Calculated properties

- InAlWO₆ in P3̄1c: DFT (LDA) hole effective mass m_h* harmonically averaged over directions 1.733 m_e
- InTeF in P1̄: vdW-DF hole effective mass m_h* harmonically averaged over directions 0.305 m_e
- CsB₃S₅ in P1, uniaxial [100] strain of +3%: DFT-r2SCAN hole effective mass m_h* harmonically averaged over directions 2.190 m_e, energy relative to the unstrained structure 3.525 meV/atom, uniaxial stress (+ tensile, − compressive) 1.624 GPa
- Cd₂Pb₃S₃Se₂ in R3̄m: mTASK hole effective mass m_h* harmonically averaged over directions 0.614 m_e, optical transition energy (median) 4.541 eV
- B₂CS in I4̄2d: mBEEF hole effective mass m_h* harmonically averaged over directions 0.333 m_e
- RbYCl2Br2 in R3m: DFT-r2SCAN hole effective mass m_h* harmonically averaged over directions 1.331 m_e
- AgHgPS₄ in I4̄: DFT-PBEsol hole effective mass m_h* harmonically averaged over directions 0.696 m_e
- LaLiCdAs₂ in P3m1, under biaxial strain of +0.75% in the (0001) plane: DFT-r2SCAN hole effective mass m_h* harmonically averaged over directions 0.260 m_e, energy relative to the unstrained structure 0.986 meV/atom, average in-plane stress (tensile positive) 0.869 GPa
- PdTl₂F₆ in P3̄m1: DFT (LDA) hole effective mass m_h* harmonically averaged over directions 1.315 m_e, VRH shear modulus G 19.70 GPa, Young's modulus E in the Hill approximation 52.58 GPa, single-crystal elastic constant C11 82.83 GPa, single-crystal elastic constant C12 44.97 GPa
- Ag4Cd2SnGeS8 in Pm, at 1.5 GPa: BEEF-vdW hole effective mass m_h* harmonically averaged over directions 0.402 m_e
- K2NiF4-type Ca₂GeO₄, under biaxial strain of +0.75% in the (001) plane: DFT (LDA) hole effective mass m_h* harmonically averaged over directions 1.195 m_e, energy relative to the unstrained structure 1.003 meV/atom, average in-plane stress (tensile positive) 2.134 GPa
- MgCd₃SeTe₃ in P3m1: PBEsol+D3(BJ) hole effective mass m_h* harmonically averaged over directions 0.222 m_e